Simulation summary

bare monoclinic HfO2(001), surface Hf atom (bonded to 6 O; 0.9 Å below the adsorbate-free surface's top heavy atom) beside reacted SiH4 (split into SiH3 (on Hf and O) and H (on Hf)), coverage 0.95 per nm² | PBEsol ΔSCF on r2SCAN+rVV10 geometries (remark: its lab check passed, but had no case like this; the surface is metastable, as it has a lower form; its calibration, in a metal, may not carry over; other products may be lower; less sure for a transition metal in a compound) | core-level Hf 4f7/2 binding energy (from the vacuum level of the adsorbate-free surface, calibrated to one measured line): 21.78 eV
bare α-Al2O3(0001), Hf atom (bonded to 4 Cl, and to 3 O of the surface) of intact adsorbed HfCl4, coverage 0.73 per nm² | r2SCAN ΔSCF on r2SCAN+rVV10 geometries (remark: its lab check passed, but had no case like this; its calibration, in a metal, may not carry over; at best metastable, as a reacted form is lower; less sure for a transition metal in a compound) | core-level Hf 4f7/2 binding energy (from the vacuum level of the adsorbate-free surface, calibrated to one measured line): 22.85 eV
clean (111) surface of aluminum, Hf atom (in C6H18HfN3; bonded to 3 N, and to 3 Al of the surface) of the adsorbed product of the step Hf(NMe2)4 → Hf(NMe2)3* + NMe2*, surface concentration Γ = 0.91 nm⁻² | PBEsol ΔSCF on r2SCAN+rVV10 geometries (remark: its lab check passed, but had no case like this; its calibration, in a metal, may not carry over; the product may have lower forms; less sure for a transition metal in a compound) | core-level Hf 4f7/2 binding energy (from the Fermi level, calibrated to one measured line): 15.15 eV
clean (110) surface of molybdenum, Hf atom (bonded to 4 Br, and to 4 Mo of the surface) of intact adsorbed HfBr4, surface concentration Γ = 0.89 nm⁻² | PBEsol ΔSCF on r2SCAN+rVV10 geometries (remark: its lab check passed, but had no case like this; partly dissociated, with a bond stretched by over 18%; its calibration, in a metal, may not carry over; less sure for a transition metal in a compound) | core-level Hf 4f7/2 binding energy (from the Fermi level, calibrated to one measured line): 15.10 eV
(101) face of alpha-cristobalite SiO2 carrying 4.9 hydroxyls per square nanometre as single silanols, Hf atom (in C7H12HfN; bonded to H, N and 5 C, and to O of the surface) of the adsorbed product of the step O-Hf(C5H5)(NMe2)2* + H2 → O-HfH(C5H5)(NMe2)* + HNMe2 (earlier: HfCp(NMe2)3 binds at O-H and loses NMe2 as HNMe2), surface concentration Γ = 0.61 nm⁻² | PBEsol ΔSCF on r2SCAN+rVV10 geometries (remark: its lab check passed, but had no case like this; its calibration, in a metal, may not carry over; the product may have lower forms; less sure for a transition metal in a compound) | core-level Hf 4f7/2 binding energy (from the vacuum level of the adsorbate-free surface, calibrated to one measured line): 21.27 eV
β-Si3N4(0001) with 6.0 F and 6.0 NH per nm², Hf atom (in C4H12HfO4; bonded to 4 O, and to F of the surface) of reacted Hf(OMe)4 (turned into C4H12FHfO4 (with F from the slab, on Si)), surface concentration Γ = 0.67 nm⁻² | PBEsol ΔSCF on r2SCAN+rVV10 geometries (remark: its lab check passed, but had no case like this; its calibration, in a metal, may not carry over; other products may be lower; less sure for a transition metal in a compound) | core-level Hf 4f7/2 binding energy (from the vacuum level of the adsorbate-free surface, calibrated to one measured line): 21.05 eV
Si0.5Ge0.5(100)-2×1 with 1 ML of H (one on every dimer atom), Hf atom (in C6H18HfN3; bonded to 3 N, and to Si of the surface) of the adsorbed product of the step Si-H* + Hf(NMe2)4 → Si-Hf(NMe2)3* + HNMe2, surface concentration Γ = 0.82 nm⁻² | HSE06 ΔSCF on r2SCAN+rVV10 geometries (remark: its lab check passed, but had no case like this; one random arrangement of the alloy; its calibration, in a metal, may not carry over; the product may have lower forms; less sure for a transition metal in a compound) | core-level Hf 4f7/2 binding energy (from the vacuum level of the adsorbate-free surface, calibrated to one measured line): 19.96 eV